Compound  Case  Functional  Remark  Result
In-Ga-Zn oxide (amorphous, 2:3:1 metal atomic ratio)  O atom (neighbours Ga at 1.85 Å (which has 5 O), In at 2.09 Å (4 O), In at 2.12 Å (6 O); 3.87 Å from the defect) at interstitial H (charge -1; as H on metal; nearest metals Ga at 1.6 Å, In at 2.0 Å, Zn at 3.0 Å, Ga at 3.1 Å and In at 3.5 Å)  r2SCAN ΔSCF  not checked against measurements; a learned potential made the glass; usually not the lowest form at this charge; includes a lasting rearrangement of the glass; without the cell's charged background, about 0.2 eV higher per unit of positive charge  core-level O 1s binding-energy shift (relative to its element's mean in the defect-free film) -0.67 eV
GeO₂-covered Ge(001)  O atom (bonded to 2 Ge at 1.76 Å with an angle of 125°; 4.2 Å from the defect's centre; 5.0 Å into the amorphous GeO2 from the interface) at a Ge dangling bond (backed by three O) (charge -1; 3.4 Å into the amorphous GeO2 from the interface) in a stack  HSE06 ΔSCF  atoms' shifts narrowly missed their lab check; one small model of the interface  core-level O 1s binding-energy shift (relative to the mean line inside the amorphous GeO2 without the defect) -0.46 eV